Within r²SCAN, Y<sub>2</sub>Rh in C2/m is found to have a mean atoms-in-molecules (AIM) basin volume for Y of 21.6 Å³ and a mean atoms-in-molecules (AIM) basin volume for Rh of 33.5 Å³.
Within r²SCAN, Sc3Zn2Ga4 in C2/m is found to have a mean atoms-in-molecules (AIM) basin volume for Sc of 12.0 Å³, a mean atoms-in-molecules (AIM) basin volume for Zn of 18.1 Å³ and a mean atoms-in-molecules (AIM) basin volume for Ga of 20.9 Å³.
Co3(P2O7)2 in P21/c was studied in r²SCAN+U, where its mean atoms-in-molecules (AIM) basin volume for Co equals 8.4 Å³, its mean atoms-in-molecules (AIM) basin volume for P equals 2.8 Å³ and its mean atoms-in-molecules (AIM) basin volume for O equals 14.4 Å³.
Co<sub>2</sub>Ni<sub>13</sub> in P-1 was studied in r²SCAN, where its mean atoms-in-molecules (AIM) basin volume for Co equals 10.3 Å³ and its mean atoms-in-molecules (AIM) basin volume for Ni equals 10.6 Å³.